According to PET-OMat-S+D3(BJ) (machine-learned potential), SbSc3Se6 [P2_1/m] (remark: without LO-TO splitting) has a highest zone-center phonon frequency of 276 cm⁻¹. According to PET-MAD-S 1.6 (machine-learned potential), BaCdZn2 [R3m] (remark: without LO-TO splitting) has a highest zone-center phonon frequency of 159 cm⁻¹. At the PET-OMat-S (machine-learned potential) level, Mn2FeZnC [P4/mmm] (remark: without LO-TO splitting) shows a highest zone-center phonon frequency of 708 cm⁻¹. According to rVV10, CBr4N2S3 [Pna21] (at 2 GPa) (remark: without LO-TO splitting) has a highest zone-center phonon frequency of 1296 cm⁻¹. At the PET-MAD-S 1.6+D3(BJ) (machine-learned potential) level, CaAgTeBr [R-3m] (remark: without LO-TO splitting) shows a highest zone-center phonon frequency of 219 cm⁻¹. At the GGA-PBEsol level, V5MoFe4 [P4/mmm] (remark: without LO-TO splitting) shows a highest zone-center phonon frequency of 330 cm⁻¹. According to MACE-MPA-0 (machine-learned potential), Mn2Pt3Ni2 [R3m] (remark: without LO-TO splitting) has a highest zone-center phonon frequency of 244 cm⁻¹. According to PET-OMat-S (machine-learned potential), CoNi5 [Cmmm] (remark: without LO-TO splitting) has a highest zone-center phonon frequency of 283 cm⁻¹.